Simulation summary

GaAu (Pnma, #62), Ni_Au, substitution level 1/16
functional: DFT-r2SCAN
unit-cell edge length a: 6.073 Å
b lattice parameter: 3.603 Å
lattice parameter c: 6.358 Å
mean dopant-site bond length (CN = 10): 2.722 Å
volume change per atom: -1.966 %

SnNb2Hf (P21/m, #11)
functional: SOGGA
remark: doubtful: it includes the strain energy of another functional's geometry
E_f: -0.23 eV atom⁻¹

Fe8Co4SiGe3 (P-43m)
functional: DFT-PBEsol
E_f: -0.25 eV atom⁻¹

NbAgSe3 (Cmcm, #63)
functional: DFT-PBEsol
remark: without LO-TO splitting
maximum zone-center phonon frequency (no LO-TO splitting): 269 1/cm

NiCo5Mn6 (Immm, #71), (001) surface, 6.0 Å slab
functional: BEEF-vdW
remark: doubtful
near-EF spin polarization: -18.40 %

TaW3Mo4 (P2/m)
functional: DFT-r2SCAN
bulk elastic modulus: 281 GPa

Ba4SbBr5 (C2/m, #12)
functional: r²SCAN+SOC
calculated VBM–CBM gap: 1.92 eV

D019 Mn3Ge, Ir_Ge, substitution level 1/6
functional: DFT (LDA)
remark: doubtful: it includes the strain energy of another functional's geometry
substitution energy: -0.14 eV

Ta5HfC6 (P-3m1, #164), Zr_Hf, substitution level 1/4
functional: DFT-HSE06
substitution energy: 0.07 eV

Al3CuAg4 (P2/m, #10), (110) surface, 9.8 Å slab
functional: N12
DOS near EF (about ±0.2 eV): 0.290 states/eV per atom

V2Ta16N9 (C2/m, #12), near configuration
functional: DFT-HSE06
remark: doubtful: it includes the strain energy of another functional's geometry
defect–defect interaction energy (negative if attractive): -0.012 eV

Ag5F3Br2 (C2/m, #12), neutral Ag_i, cell size N_atoms = 30
functional: DFT (LDA)
calculated gap between the highest occupied and lowest unoccupied levels: 0.000 eV

ordered AgTe0.5S0.5 (Cmc21, #36)
functional: DFT-HSE06
calculated VBM–CBM gap: 0.00 eV

Ta3C2 (R-3c), (10-11) surface, 9.0 Å film
functional: TM
DOS near EF (about ±0.2 eV): 0.553 states/eV per atom

TaPtSe5 (Cmcm), sheet, 1 layer
functional: N12-SX
remark: doubtful
DOS near EF (about ±0.2 eV): 0.131 states/eV per atom

AlZnSrBa (R3m, #160)
functional: MACE-MPA-0 (machine-learned potential)
remark: doubtful: it relaxed to a cell whose proportions differ from the given one's by over 8%
stiffness matrix element C44: 5.61 GPa
ν_VRH: 0.259
speed of sound (longitudinal, polycrystalline): 2.745 km/s
polycrystalline transverse sound velocity: 1.565 km/s
Debye temperature from elastic wave velocities: 153.2 K

NiCoMo2 (I4/mmm, #139), neutral Co_Mo, cell size N_atoms = 32
functional: DFT-r2SCAN
DOS near EF (about ±0.4 eV): 0.729 states/eV per atom
near-EF spin polarization: 21.26 %
total magnetization of the cell: 10.91 μ_B
largest single-site spin moment (m_max): 1.835 μ_B

PtSnTi2S8 (P3m1, #156), neutral V_Ti (site 1 of 2), cell size N_atoms = 36
functional: TASK
remark: doubtful: the moment doesn't fit the electron count, so bands are partly filled on this k-mesh
total magnetization of the cell: 2.875 μ_B
largest single-site spin moment (m_max): 0.391 μ_B

Sc6SeS5 (C2/m, #12), (010) surface, 11.0 Å slab
functional: SG4
calculated VBM–CBM gap: 0.00 eV

Zn2CuPd6 (Fmmm, #69), (100) surface, 8.0 Å slab
functional: HSEsol
remark: doubtful
DOS near EF (about ±0.2 eV): 0.296 states/eV per atom

NiVGe (Pnma, #62), (010) surface, 5.4 Å slab
functional: DFT-PBEsol
remark: doubtful
net spin moment: 0.27 μ_B/atom

Ta2NbWC3 (R3m), (11-20) surface, 7.7 Å film
functional: HISS
remark: doubtful: it includes the strain energy of another functional's geometry
E_surf: 3.59 J m⁻²

Rh14FeMo (P4/mmm, #123), Ag_Rh (site 2 of 5), substitution level 1/28
functional: DFT-PBEsol
substitution energy: 0.42 eV

Pt2Ni3Al5 (P2/m)
functional: PET-OMAD-S (machine-learned potential)
V/N: 12.8 Å^3/atom

In2S (R-3m, #166), neutral V_In (3-fold site), cell size N_atoms = 24
functional: DFT-r2SCAN
DOS near EF (about ±0.4 eV): 0.300 states/eV per atom

Pb2CsF5 (I4/mmm, #139), neutral V_F (2-fold site), cell size N_atoms = 32
functional: DFT-HSE06
average outward displacement of the defect's nearest neighbors: -0.220 Å
maximum change in position of a host atom: 0.220 Å

Ga4PtRh (P4/mmm, #123), Zn_Ga, substitution level 1/16
functional: PET-OMAD-S (machine-learned potential)
substitution energy: 0.38 eV

Ti2AlN (P63/mmc), Pt substituting for Al, 25% Pt
functional: DFT-PBEsol
DOS near EF (about ±0.4 eV): 0.495 states/eV per atom

ZrFeNi3Pd (R3m)
functional: PBEsol+DMFT
largest long-lived d-shell local moment in the paramagnetic state: 2.678 μ_B
largest equal-time local magnetic moment of any d shell: 2.813 μ_B

Al4PtRu (R-3m, #166), (11-20) surface, 6.2 Å slab
functional: DFT-PBEsol
workfunction: 4.41 eV

SrAg6Zn6 (C2/m), Au substituting for Zn (site 1 of 2), 1 in 12
functional: r²SCAN+SOC
remark: doubtful: it includes the strain energy of another functional's geometry
substitution energy: -0.54 eV

BaLi4As2 (R-3m, #166), (10-11) surface, 11.4 Å slab
functional: DFT-PBEsol
valence band maximum below the vacuum level: 3.07 eV